Crystal & Case & Functional & Remark & Result \\
\hline
oxygen-deficient ferroelectric o-phase HfO₂ (Pca2_1), uncompensated, O-site vacancy fraction 3.12% & (001) film at 0% biaxial strain, Hf32O62 cell, lowest unconstrained path found for polarization reversal in 32 formula units & HSE06 on r²SCAN+rVV10 geometries & not checked against measurements; a path that begins at a vacancy wasn't tried & barrier height for polarization switching 43.2 meV per formula unit \\
polar orthorhombic (Pca21) Hf₀.₅Zr₀.₅O₂ with Y on 3.12% of the cation sites and Ta on 3.12% of the cation sites & stress-free, one Hf₁₅Zr₁₅YTaO₆₄ SQS, homogeneous ferroelectric reversal along the tetragonal-mediated path & PBEsol & not checked against measurements & barrier height for polarization switching 54.7 meV per formula unit; energy of the switched state referenced to the as-built state, dopants staying on the same sites -1.0 meV per formula unit; ferroelectric polarization P_s along c, half of the total reversal 2P_s 54.1 μC/cm2 \\
polar orthorhombic (Pca21) HfO₂ with Sc on 12.5% of the cation sites and Ta on 12.5% of the cation sites & stress-free, single Hf₂₄Sc₄Ta₄O₆₄ special quasirandom structure, lowest-barrier path found without constraints for polarization reversal in 32 formula units & PBEsol & not checked against measurements & barrier height for polarization switching 53.4 meV per formula unit \\
Pca2_1 ZrO₂:(Gd,Sc) with 3.12% Gd and 3.12% Sc on the cation sublattice and 1.56% charge-compensating V_O on the O sublattice & stress-free boundary conditions, one quasirandom Zr₃₀GdScO₆₃ simulation cell, whole-cell polarization switching that swaps polar and spacer layers & r²SCAN & not checked against measurements & barrier height for polarization switching 35.5 meV per formula unit; energy of the switched state referenced to the as-built state, dopants staying on the same sites 18.5 meV per formula unit; ferroelectric polarization P_s along c, half of the total reversal 2P_s 46.4 μC/cm2 \\
Pca2_1 ZrO₂:(Y,Ce) with 12.5% Y and 6.25% Ce on the cation sublattice and 3.12% charge-compensating V_O on the O sublattice & stress-free, one Zr₂₆Y₄Ce₂O₆₂ SQS, homogeneous ferroelectric reversal along the tetragonal-mediated path & PBEsol & not checked against measurements; the polar phase is strongly distorted; includes an atom's hop to another site & barrier height for polarization switching 7.3 meV per formula unit; energy of the switched state referenced to the as-built state, dopants staying on the same sites 5.5 meV per formula unit; ferroelectric polarization P_s along c, half of the total reversal 2P_s 30.2 μC/cm2 \\
wurtzite ZnO with Mg on 33.3% of the cation sites & stress-free, one quasi-random Zn32Mg16O48 cell, uniform polarization reversal through the layered hexagonal structure & LDA & not checked against measurements & barrier height for polarization switching 56.4 meV per formula unit; energy of the switched state referenced to the as-built state, dopants staying on the same sites -0.1 meV per formula unit \\
wurtzite AlN with In on 16.7% of the cation sites & (0001) film at -3% biaxial strain, one quasi-random Al40In8N48 cell, lowest unconstrained path found for polarization reversal in 48 formula units & r²SCAN & not checked against measurements & barrier height for polarization switching 103.5 meV per formula unit \\
Y-doped polar orthorhombic Hf₀.₅Zr₀.₅O₂ (Pca2₁) with Y on 6.25% of cation sites and charge-compensating vacancies on 1.56% of O sites & (111) epitaxial film, biaxial strain of +3%, alloy modelled by one Hf₁₅Zr₁₅Y₂O₆₃ SQS, spatially uniform switching by oxygen transit through the metal planes, via Pbcm & HSE06 on r²SCAN+rVV10 geometries & not checked against measurements & barrier height for polarization switching 197.4 meV per formula unit \\
wurtzite AlN with 16.7% B on the cation sublattice & (0001) film, in-plane biaxial strain +2%, a single quasi-random Al₄₀B₈N₄₈ configuration, best (lowest) unconstrained path found for reversing P in 48 f.u. & r²SCAN & not checked against measurements & barrier height for polarization switching 72.6 meV per formula unit \\
wurtzite-type GaN with strontium substituted on 8.33% and zirconium on 8.33% of the cation sites & stress-free, single Ga₄₀Sr₄Zr₄N₄₈ special quasirandom structure, lowest-barrier path found without constraints for polarization reversal in 48 formula units & LDA & not checked against measurements & barrier height for polarization switching 92.6 meV per formula unit \\
polar orthorhombic (Pca21) HfO₂ with Lu on 12.5% of the cation sites and Nb on 12.5% of the cation sites & stress-free, one Hf₂₄Lu₄Nb₄O₆₄ SQS, homogeneous ferroelectric reversal along the tetragonal-mediated path & r²SCAN & not checked against measurements & barrier height for polarization switching 57.4 meV per formula unit; energy of the switched state referenced to the as-built state, dopants staying on the same sites -2.0 meV per formula unit; ferroelectric polarization P_s along c, half of the total reversal 2P_s 52.2 μC/cm2 \\
polar orthorhombic (Pca21) Hf0.5Zr0.5O2 with Ti on 25% of the cation sites & stress-free, one quasi-random Hf12Zr12Ti8O64 cell, uniform polarization reversal with the polar and spacer layers swapping roles & r²SCAN+rVV10 & not checked against measurements & barrier height for polarization switching 16.9 meV per formula unit; energy of the switched state referenced to the as-built state, dopants staying on the same sites -12.9 meV per formula unit; ferroelectric polarization P_s along c, half of the total reversal 2P_s 44.8 μC/cm2 \\
polar orthorhombic (Pca21) ZrO2 with Y on 6.25% of the cation sites and compensating vacancies on 1.56% of the O sites & (111) film at 0% biaxial strain, one quasi-random Zr30Y2O63 cell, lowest unconstrained path found for polarization reversal in 32 formula units & r²SCAN & not checked against measurements & barrier height for polarization switching 28.6 meV per formula unit \\
Sr-doped polar orthorhombic HfO₂ (Pca2₁) with Sr on 3.12% of cation sites and charge-compensating vacancies on 1.56% of O sites & (111) film, in-plane biaxial strain +2%, a single quasi-random Hf₃₁SrO₆₃ configuration, best (lowest) unconstrained path found for reversing P in 32 f.u. & r²SCAN & not checked against measurements; the path passes a structure below both polar states & barrier height for polarization switching 32.1 meV per formula unit \\
La-doped polar orthorhombic Hf₀.₅Zr₀.₅O₂ (Pca2₁) with La on 6.25% of cation sites and charge-compensating vacancies on 1.56% of O sites & (001) film with ε_xx = ε_yy = -3% in the film plane, one Hf₁₅Zr₁₅La₂O₆₃ SQS supercell, all polar units switched together via the tetragonal phase & PBEsol & not checked against measurements; the tetragonal structure is distorted & barrier height for polarization switching 55.9 meV per formula unit; energy of the switched state referenced to the as-built state, dopants staying on the same sites 45.7 meV per formula unit; ferroelectric polarization P_s along c, half of the total reversal 2P_s 50.5 μC/cm2 \\
polar orthorhombic (Pca21) HfO₂ with In on 12.5% of the cation sites and Nb on 12.5% of the cation sites & stress-free, single Hf₂₄In₄Nb₄O₆₄ special quasirandom structure, lowest-barrier path found without constraints for polarization reversal in 32 formula units & PBEsol & not checked against measurements; the saddle is unconfirmed & barrier height for polarization switching 47.6 meV per formula unit \\
polar orthorhombic (Pca21) HfO₂ with Lu on 3.12% of the cation sites and Ta on 3.12% of the cation sites & stress-free, one Hf₃₀LuTaO₆₄ SQS, homogeneous ferroelectric reversal along the tetragonal-mediated path & HSE06 on r²SCAN+rVV10 geometries & not checked against measurements & barrier height for polarization switching 75.1 meV per formula unit \\
Si-doped polar orthorhombic HfO₂ (Pca2₁) with Si on 6.25% of cation sites & stress-free, one Hf₃₀Si₂O₆₄ SQS, homogeneous ferroelectric reversal along the tetragonal-mediated path & HSE06 on r²SCAN+rVV10 geometries & not checked against measurements; the tetragonal structure is distorted & barrier height for polarization switching 28.5 meV per formula unit \\
Al-doped polar orthorhombic Hf₀.₅Zr₀.₅O₂ (Pca2₁) with Al on 6.25% of cation sites and charge-compensating vacancies on 1.56% of O sites & (111) film with ε_xx = ε_yy = -1% in the film plane, one Hf₁₅Zr₁₅Al₂O₆₃ SQS supercell, all polar units switched together via the tetragonal phase & LDA & not checked against measurements; the tetragonal structure is distorted & barrier height for polarization switching 43.9 meV per formula unit; energy of the switched state referenced to the as-built state, dopants staying on the same sites 36.2 meV per formula unit; ferroelectric polarization P_s along c, half of the total reversal 2P_s 47.3 μC/cm2 \\
wurtzite-type GaN with calcium substituted on 12.5% and zirconium on 12.5% of the cation sites & σ = 0, Ga₃₆Ca₆Zr₆N₄₈ SQS (one configuration), homogeneous P reversal, wurtzite → h-BN-like → inverted wurtzite & HSE06 on r²SCAN+rVV10 geometries & not checked against measurements & barrier height for polarization switching 283.9 meV per formula unit \\
Pca2_1 Hf₀.₅Zr₀.₅O₂:(Al,Ge) with 12.5% Al and 6.25% Ge on the cation sublattice and 3.12% charge-compensating V_O on the O sublattice & stress-free boundary conditions, one quasirandom Hf₁₃Zr₁₃Al₄Ge₂O₆₂ simulation cell, whole-cell polarization switching that swaps polar and spacer layers & r²SCAN+rVV10 & not checked against measurements; the polar phase is strongly distorted; the band's highest image may be no saddle; another path to the same state is lower & barrier height for polarization switching 27.5 meV per formula unit \\
wurtzite Al₀.₇₅Sc₀.₂₅N with 8.33% La on the cation sublattice & uniform switching path through layered-hexagonal, (0001) film, ε_biax = -1%, one quasirandom Al₃₂Sc₁₂La₄N₄₈ cell & r²SCAN & not checked against measurements & barrier height for polarization switching 410.3 meV per formula unit; energy of the switched state referenced to the as-built state, dopants staying on the same sites 21.0 meV per formula unit; ferroelectric polarization P_s along c, half of the total reversal 2P_s 116.2 μC/cm2 \\
w-GaN:(Zn,O) with Zn substituting 8.33% of cations and O substituting 8.33% of anions & σ = 0, Ga₄₄Zn₄N₄₄O₄ SQS (one configuration), homogeneous P reversal, wurtzite → h-BN-like → inverted wurtzite & LDA & not checked against measurements & barrier height for polarization switching 439.1 meV per formula unit; energy of the switched state referenced to the as-built state, dopants staying on the same sites 0.1 meV per formula unit \\
polar orthorhombic (Pca21) HfO2 with Fe on 6.25% of the cation sites and compensating vacancies on 1.56% of the O sites & stress-free, one quasi-random Hf30Fe2O63 cell, uniform polarization reversal with oxygen crossing the cation planes, through Pbcm & HSE06 on r²SCAN+rVV10 geometries & not checked against measurements & barrier height for polarization switching 178.5 meV per formula unit \\
wurtzite ZnO with Mg on 50% of the cation sites & stress-free, one quasi-random Zn24Mg24O48 cell, lowest unconstrained path found for polarization reversal in 48 formula units & PBEsol & not checked against measurements; its saddle is one of uniform reversal & barrier height for polarization switching 35.3 meV per formula unit \\
wurtzite GaN with 16.7% Yb on the cation sublattice & stress-free, single Ga₄₀Yb₈N₄₈ special quasirandom structure, lowest-barrier path found without constraints for polarization reversal in 48 formula units & r²SCAN & not checked against measurements & barrier height for polarization switching 92.4 meV per formula unit \\
Fe-doped polar orthorhombic HfO₂ (Pca2₁) with Fe on 12.5% of cation sites and charge-compensating vacancies on 3.12% of O sites & stress-free, one Hf₂₈Fe₄O₆₂ SQS, homogeneous ferroelectric reversal, oxygen shifting across the cation planes via the Pbcm phase & r²SCAN & not checked against measurements; includes an atom's hop to another site & barrier height for polarization switching 152.2 meV per formula unit; energy of the switched state referenced to the as-built state, dopants staying on the same sites 20.7 meV per formula unit; ferroelectric polarization P_s along c, half of the total reversal 2P_s 74.0 μC/cm2 \\
Hf₀.₅Zr₀.₅O₂ in the polar orthorhombic Pca2_1 phase & (001) epitaxial film, biaxial strain of +2%, alloy modelled by one Hf₁₆Zr₁₆O₆₄ SQS, spatially uniform switching by oxygen transit through the metal planes, via Pbcm & LDA & not checked against measurements & barrier height for polarization switching 142.1 meV per formula unit; ferroelectric polarization P_s along c, half of the total reversal 2P_s 68.1 μC/cm2 \\
B-doped polar orthorhombic ZrO₂ (Pca2₁) with B on 6.25% of cation sites and charge-compensating vacancies on 1.56% of O sites & stress-free, one Zr₃₀B₂O₆₃ SQS, homogeneous ferroelectric reversal along the tetragonal-mediated path & PBEsol & not checked against measurements; the saddle didn't fully converge; the tetragonal structure is distorted & barrier height for polarization switching 65.1 meV per formula unit \\
polar orthorhombic (Pca21) HfO2 with Pb on 9.38% of the cation sites and compensating vacancies on 4.69% of the O sites & stress-free, one quasi-random Hf29Pb3O61 cell, lowest unconstrained path found for polarization reversal in 32 formula units & HSE06 on r²SCAN+rVV10 geometries & not checked against measurements & barrier height for polarization switching 62.2 meV per formula unit \\
polar orthorhombic (Pca21) HfO2 with Zr on 25% of the cation sites & stress-free, one quasi-random Hf24Zr8O64 cell, uniform polarization reversal through the tetragonal structure & HSE06 on r²SCAN+rVV10 geometries & not checked against measurements & barrier height for polarization switching 69.8 meV per formula unit \\
wurtzite-phase GaN in which arsenic occupies 8.33% of the anion positions & Ga₄₈N₄₄As₄ cell at zero stress, most favorable ferroelectric switching path found without constraints in 48 formula units & HSE06 on r²SCAN+rVV10 geometries & not checked against measurements & barrier height for polarization switching 109.6 meV per formula unit \\